First-principles data

Crystal, Symmetry, System, Method, Remark, Result
FeSn2, I4/mcm, (110) surface, RPBE, -, carbon adsorption energy calculated with the RPBE functional 2.47 eV; oxygen adsorption energy calculated with the RPBE functional -0.04 eV; ΔE_C* − ΔE_O* (RPBE) 2.51 eV
ZrPd2Au (112) surface, I4/mmm, -, RPBE, -, carbon adsorption energy calculated with the RPBE functional 3.48 eV; oxygen adsorption energy calculated with the RPBE functional -0.57 eV; ΔE_C* − ΔE_O* (RPBE) 4.04 eV
Th3Ni2B2C3 (001) surface, I4/mmm, -, RPBE, -, carbon adsorption energy calculated with the RPBE functional 1.43 eV; oxygen adsorption energy calculated with the RPBE functional -0.97 eV; ΔE_C* − ΔE_O* (RPBE) 2.39 eV
monoclinic Ni4B3 (11-1) surface, -, -, RPBE, -, carbon adsorption energy calculated with the RPBE functional 2.50 eV; oxygen adsorption energy calculated with the RPBE functional -0.28 eV; ΔE_C* − ΔE_O* (RPBE) 2.78 eV
ε-tricopper antimonide (001) surface, -, -, RPBE, -, carbon adsorption energy calculated with the RPBE functional 3.83 eV; ΔE_ads(CO) at the RPBE level -0.39 eV; ΔE_C* − ΔE_CO* from RPBE 4.22 eV
PdInGa (111) surface, F-43m, -, RPBE, relaxed again to a volume 9% larger than its try's, carbon adsorption energy calculated with the RPBE functional 4.17 eV; ΔE_ads(CH3) at the RPBE level 0.78 eV; ΔE_C* − ΔE_CH3* from RPBE 3.39 eV
PdAsSe (001) surface, Pca2_1, -, RPBE, -, carbon adsorption energy calculated with the RPBE functional 3.94 eV
Pt4TlAs4P2 (001) surface, Cc, -, RPBE, -, carbon adsorption energy calculated with the RPBE functional 3.67 eV; ΔE_ads(CH3) at the RPBE level 0.14 eV; ΔE_C* − ΔE_CH3* from RPBE 3.53 eV
EuNi2Si2 (001) surface, I4/mmm, -, RPBE, -, carbon adsorption energy calculated with the RPBE functional 2.65 eV; oxygen adsorption energy calculated with the RPBE functional -1.71 eV; ΔE_C* − ΔE_O* (RPBE) 4.36 eV
Pd5SnP (112) surface, P4/mmm, -, RPBE, -, carbon adsorption energy calculated with the RPBE functional 3.50 eV; ΔE_ads(CH3) at the RPBE level 1.07 eV; ΔE_C* − ΔE_CH3* from RPBE 2.43 eV
SmNi2Ge2 (103) surface, I4/mmm, -, RPBE, -, carbon adsorption energy calculated with the RPBE functional 2.75 eV; oxygen adsorption energy calculated with the RPBE functional -0.74 eV; ΔE_C* − ΔE_O* (RPBE) 3.48 eV
LaPtCuSn2 (101) surface, P4/nmm, -, RPBE, -, carbon adsorption energy calculated with the RPBE functional 2.98 eV; ΔE_ads(CH3) at the RPBE level 0.72 eV; ΔE_C* − ΔE_CH3* from RPBE 2.26 eV
MgCo2Ge2 (001) surface, I4/mmm, -, RPBE, -, carbon adsorption energy calculated with the RPBE functional 2.59 eV
LaPt2Si (131) surface, Cmcm, -, RPBE, -, carbon adsorption energy calculated with the RPBE functional 3.20 eV; ΔE_ads(CH3) at the RPBE level 0.16 eV; ΔE_C* − ΔE_CH3* from RPBE 3.04 eV
Er3Cu4Si4 (121) surface, Immm, -, RPBE, -, carbon adsorption energy calculated with the RPBE functional 2.49 eV
B2 nickel monoaluminide (110) surface, Pm-3m, -, RPBE, -, carbon adsorption energy calculated with the RPBE functional 2.79 eV
LaIrP (101) surface, I4_1md, -, RPBE, -, carbon adsorption energy calculated with the RPBE functional 2.22 eV
LaCuGe, P-6m2, (10-11) surface, RPBE, -, carbon adsorption energy calculated with the RPBE functional 2.47 eV
LaCuSn, P63/mmc, (10-12) surface, RPBE, -, carbon adsorption energy calculated with the RPBE functional 2.31 eV
SmNiBi2 (001) surface, P2_1/m, -, RPBE, -, carbon adsorption energy calculated with the RPBE functional 3.70 eV; ΔE_ads(CH3) at the RPBE level 0.83 eV; ΔE_C* − ΔE_CH3* from RPBE 2.87 eV
Mo2ReSi6 (310) surface, Immm, -, RPBE, -, carbon adsorption energy calculated with the RPBE functional 1.71 eV; oxygen adsorption energy calculated with the RPBE functional -0.67 eV; ΔE_C* − ΔE_O* (RPBE) 2.38 eV
TbRhTl (11-21) surface, P-62m, -, RPBE, -, carbon adsorption energy calculated with the RPBE functional 2.74 eV
ThMnGe (001) surface, P4/nmm, -, RPBE, -, carbon adsorption energy calculated with the RPBE functional 3.13 eV
PaPt3Ge, P4mm, (001) surface, RPBE, -, carbon adsorption energy calculated with the RPBE functional 3.03 eV